Calculated properties

At the r²SCAN and r²SCAN+rVV10 level, Au2SeS [Cm] shows a highest polar longitudinal optical phonon frequency of 338 cm^-1.
According to r²SCAN and r²SCAN+rVV10, C8H4O4Sn [C2] has a highest polar longitudinal optical phonon frequency of 3208 cm^-1.
At the r²SCAN and r²SCAN+rVV10 level, lead fluoroiodide [P4/nmm] shows a highest polar longitudinal optical phonon frequency of 334 cm^-1.
According to r²SCAN, Nb2Ru3Ge2 [R3m] has a highest polar longitudinal optical phonon frequency of 307 cm^-1.
At the r²SCAN+U and HSE06 level, La2CoCrO6 [R-3] shows a highest polar longitudinal optical phonon frequency of 709 cm^-1.
At the r²SCAN and r²SCAN+rVV10 level, α-bismuth monobromide shows a highest polar longitudinal optical phonon frequency of 157 cm^-1.
At the r²SCAN and HSE06 level, LaPdIrO6 [P-31c] shows a highest polar longitudinal optical phonon frequency of 684 cm^-1.
According to r²SCAN, SrGaO(BO3) [Pccn] has a highest polar longitudinal optical phonon frequency of 1372 cm^-1.
At the r²SCAN level, YBi(PO4)2 [I-4m2] shows a highest polar longitudinal optical phonon frequency of 1167 cm^-1.
According to r²SCAN and r²SCAN+rVV10, Al2SbP [P-4m2] has a highest polar longitudinal optical phonon frequency of 426 cm^-1.
At the r²SCAN and r²SCAN+rVV10 level, AgCd2InS4 [I-42m] shows a highest polar longitudinal optical phonon frequency of 337 cm^-1.
According to r²SCAN and r²SCAN+rVV10, alpha-iodic acid has a highest polar longitudinal optical phonon frequency of 3182 cm^-1.
At the r²SCAN level, Ag2ZnSiS4 [Pc] shows a highest polar longitudinal optical phonon frequency of 534 cm^-1.
According to r²SCAN+U, La2Ni2O5 [P4_2/m] has a highest polar longitudinal optical phonon frequency of 606 cm^-1.
At the r²SCAN+U and HSE06 level, SrMo3O6(PO4)2 [P2_1/m] shows a highest polar longitudinal optical phonon frequency of 1219 cm^-1.
According to r²SCAN, calcium hexaborate [P2_1/c] has a highest polar longitudinal optical phonon frequency of 1520 cm^-1.